Calculated properties

DFT (r2SCAN) run on Y6CuS5 (C2/m) finished: states at the Fermi level per eV per atom of its element (Y 4d) = 0.53, states at the Fermi level per eV per atom of its element (Cu 3d) = 0.061, states at the Fermi level per eV per atom of its element (S 3p) = 0.069
r2SCAN + SOC run on Ba2CrN3 (P-1) finished: valence spin splitting = 0.00 meV, valence spin splitting coefficient α = 0.00 eV Å, conduction spin splitting = 0.00 meV, conduction spin splitting coefficient α = 0.00 eV Å
DFT (r2SCAN) run on Cs₂RbPa₂O₇ (I4/mmm, no. 139) finished: states at the Fermi level per eV per atom of its element (Pa 6d) = 0.028, states at the Fermi level per eV per atom of its element (Pa 5f) = 0.32, states at the Fermi level per eV per atom of its element (O 2p) = 0.62
DFT (r2SCAN) run on V₄P₂N (Pbam, no. 55) finished: states at the Fermi level = 0.62 per eV per atom
DFT (r2SCAN) run on HfNb₂Ge (Cmcm, no. 63) finished: plasma frequency = 4.02 eV, rms Fermi velocity = 4.55 ×10⁵ m/s, resistivity times mean free path = 15.4 ×10⁻¹⁶ Ω m², lowest plasma frequency = 2.57 eV, highest plasma frequency = 4.96 eV, resistivity times mean free path along best axis = 9.95 ×10⁻¹⁶ Ω m²
r2SCAN+rVV10 run on Ru₂I₅Cl (Amm2, no. 38) finished: plasma frequency = 0.29 eV, rms Fermi velocity = 1.11 ×10⁵ m/s, resistivity times mean free path = 798 ×10⁻¹⁶ Ω m², lowest plasma frequency = 0.28 eV, highest plasma frequency = 0.30 eV, resistivity times mean free path along best axis = 728 ×10⁻¹⁶ Ω m²
DFT (r2SCAN) run on HfZrIn₂ (Cmmm, no. 65) finished: nearest neighbours (Hf–Zr) = 3.12 Å, nearest neighbours (In–In) = 3.12 Å
DFT (r2SCAN) run on RbRhS₂ (R3̄m, no. 166) finished: electron density of states mass = 1.6 m_e, effective density of conduction states at 300 K = 5e+19 per cm³, distance to the next conduction band = 0.83 eV, hole mass = 1.3 m_e, hole density of states mass = 4.9 m_e, effective density of valence states at 300 K = 2.8e+20 per cm³